Computed values

formula  symmetry  system  method  surface energy [J/m^2]
Sr2PtHfO6 (10-1) surface  #14  outermost layer 2 O, subsurface O  r2SCAN  1.69